{"compound": "In3GaSe2S2", "space_group": "Pm", "method": "LDA", "remark": "doubtful: it includes the strain energy of another functional's geometry", "alloy formation enthalpy from the Pm parent compounds In3GaSe4 and In3GaS4 [meV per atom]": 5.998}
{"compound": "In3GaSeS3", "space_group": "Pm, #6", "method": "LDA", "remark": "doubtful: it includes the strain energy of another functional's geometry", "alloy formation enthalpy from the Pm parent compounds In3GaSe4 and In3GaS4 [meV per atom]": 3.262}